DFT results

crystal, symmetry, method, result
Ba6SrCa2Zn3, Cmm2, BEEF-vdW, "near-Fermi-level density of states (DOS, window half-width ≈ 0.4 eV) 1.242 states/eV per atom; mixing enthalpy with respect to P4mm Ba2SrZn and P4mm Ba2CaZn 1.370 meV/atom"
FePtNi2B2, Fmm2, PBEsol, "near-Fermi-level density of states (DOS, window half-width ≈ 0.4 eV) 0.777 states/eV per atom; degree of spin polarisation around E_F -23.20 %; maximum phonon frequency at Γ (simulation cell) 578.5 cm^-1; highest spin magnetic moment among all atomic sites 1.790 μ_B"